Task: estimate the r2SCAN result for a neutral Sn vacancy (V_Sn) in orthorhombic ordered Sn0.25Si0.75 (space group Pmmn) (32-atom cell, Sn-rich).
Answer: E_form 3.39 eV

Task: estimate the r2SCAN result for a neutral O vacancy (site 1 of 3) in KGaCr2O8 (space group C2/m) (36-atom cell, from the pure elements) (remark: doubtful).
Answer: E_form 3.68 eV

Q: What does r2SCAN+SOC give for a neutral Ga vacancy (V_Ga) (site 2 of 3) in tetragonal intermetallic Ba2PdAu3Ga4 (space group P-4m2) (30-atom cell, from the pure elements) (remark: doubtful: it includes the strain energy of another functional's geometry)?
A: The E_form is 0.97 eV.

Task: estimate the r2SCAN result for a neutral Fe vacancy in ZrFeCo4 (space group F-43m) (24-atom cell, from the pure elements).
Answer: E_form 2.02 eV

Task: estimate the WC result for a neutral F vacancy (site 1 of 9) in Li3VF6 (space group C2/c) (60-atom cell, from the pure elements) (remark: doubtful: it includes the strain energy of another functional's geometry).
Answer: E_form 5.04 eV

Task: estimate the BEEF-vdW result for neutral antisite Cu on the Pd sublattice (Cu_Pd) in tetragonal intermetallic PtPdCu6 (space group P4/mmm) (32-atom cell, from the pure elements) (remark: doubtful: it includes the strain energy of another functional's geometry).
Answer: E_form 0.15 eV

Q: What does r2SCAN+SOC give for a neutral P vacancy in CaNi4AsP2 (space group P4/mmm) (32-atom cell, from the pure elements) (remark: doubtful: it includes the strain energy of another functional's geometry)?
A: The E_form is 2.67 eV.

Q: What does PBEsol give for a neutral Ge vacancy (V_Ge) (site 2 of 2) in monoclinic SnGe2Si3N8 (space group Pm) (28-atom cell, from the pure elements)?
A: The E_form is 8.94 eV.

Task: estimate the PET-OMat-S (machine-learned potential) result for a neutral Fe vacancy (V_Fe) (site 1 of 2) in tetragonal intermetallic Fe3Al5 (space group P4/mmm) (32-atom cell, Al-rich).
Answer: E_form 0.72 eV

Q: What does MS-PBEl give for a neutral Al vacancy (V_Al) (site 4 of 4) in monoclinic intermetallic MnAl5 (space group P2_1/m) (36-atom cell, Al-rich) (remark: doubtful: it includes the strain energy of another functional's geometry)?
A: The E_form is 1.18 eV.

Q: What does HSE06 give for a neutral O vacancy (V_O) (3-fold site) in orthorhombic BaCu2O3 (barium copper oxide) (space group Cmmm) (36-atom cell, from the pure elements) (remark: doubtful: it includes the strain energy of another functional's geometry)?
A: The E_form is 0.59 eV.

Q: What does PBEsol give for a neutral Zr vacancy (V_Zr) in tetragonal CuZrSiP (space group P4/nmm) (32-atom cell, from the pure elements)?
A: The E_form is 4.84 eV.